First-principles data

## Cu4Zn3Ga2 in R-3m
r2SCAN results
calculated E_gap: 0.00 eV